Computed values

ordered In$_{0.125}$Ga$_{0.875}$Se$_{0.875}$S$_{0.125}$ in P3m1, +2% (0001) biaxial strain by r2SCAN+D3(BJ) => harmonic mean of the directional hole effective masses 0.282 m₀, strain energy per atom 6.976 meV/atom, direction-averaged in-plane stress σ$_{ip}$ (positive for tension) 2.252 GPa
Li$_{2}$GeSe$_{3}$ in Imm2 by EV93 => harmonic mean of the directional hole effective masses 1.021 m₀
Sc$_{2}$MgSiSe$_{6}$ in R$\bar{3}$ by LDA => harmonic mean of the directional hole effective masses 0.182 m₀, G$_{Hill}$ 28.93 GPa, VRH-averaged elastic modulus E 73.28 GPa, stiffness matrix element C11 80.43 GPa, stiffness matrix element C12 25.66 GPa
Mg$_{3}$Zn$_{4}$Se$_{3}$Te$_{4}$ in R3m by vdW-DF2 => harmonic mean of the directional hole effective masses 0.308 m₀